WCs2O2S2 [C2/c], -2.25% (001) biaxial strain, out-of-plane dimension fixed by DFT-r2SCAN => calculated direct band gap 3.201 eV